{"formula": "AlN (aluminium nitride)", "case": "C-on-N substitution", "xc": "the study of a defect (r2SCAN, against HSE06's band edges)", "defect emission peak energy [eV]": 3.07, "classical barrier for nonradiative carrier capture [eV]": 3.67}